Computed values

Compound	Space group	Functional	Remark	Formation energy [eV per atom]
rhombohedral ordered Hg0.75Zn0.25S0.25Te0.75	R3m	PBEsol	-	-0.22
tetragonal LaMnTiSn2	I-4m2	MS-PBEl	doubtful: it includes the strain energy of another functional's geometry	-0.45
cubic P2Ir2O7	Fd-3m	r²SCAN	-	-0.65
monoclinic Rb2AuCuTe2	C2/m	LDA	-	-0.47
La4AgS7	C2/m	PBEsol	-	-1.81
rhombohedral Ca3Sc2Ni13	R-3m	PBE	-	-0.27
tetragonal Y2ScInN	P4/mmm	r²SCAN	-	-1.23
rhombohedral ordered Rb1.5KLi0.5P	R-3m	HSE06	-	-0.29